Simulation summary

crystal	symmetry	theory	remark	formation energy [eV per atom]
Ca4CuAu3Ga2	Cm	r2SCAN meta-GGA	-	-0.6
HgZn3S3Te	P3m1	r2SCAN meta-GGA	-	-0.6
Sc3In3Ga2N8	P2/m	r²SCAN+D3(BJ)	-	-0.8
Ti3VW2Rh3Ga3	Imm2	GGA-PBEsol	not the ground state	-0.3
In2Se5	I4/m	MS2	doubtful: it includes the strain energy of another functional's geometry	-0.4
NaAlAsH	P63mc	vdW-DF-cx	-	-0.4
Nb2Se3	P21/m	DFT-LDA	-	-0.9
PdNiIn2	Fm-3m	GGA-PBEsol	-	-0.3